DFT results

gaseous W(CO)5(SMe2)⁻, doublet, in loosely held pieces, anion of: pentacarbonyl(dimethyl sulfide)tungsten; ωB97X-D3(BJ); minimum W-C distance 1.950 Å; d(W–S) 5.165 Å